With r²SCAN+rVV10, we obtain for the reaction [C5H7O2]* + RuO4 → [C5H7O2]O2RuO2* at a full inhibitor layer of acetylacetone (enol) (bound by Hacac + NH2* → C5H7O2* + NH3; 3.4 per nm²), less one molecule per cell, on a-Si<sub>3</sub>N<sub>4</sub> surface bearing 4.3 NH<sub>2</sub> groups and 4.3 NH groups per nm² (A = 1.16 nm² per cell) (remark: an unconfirmed saddle; one patch of a glass that a learned potential made; the slab has a lower form) a reacting C-O distance at the transition state (shorter of two) of 2.01 Å and a reacting C-O distance at the transition state (longer of two) of 2.04 Å.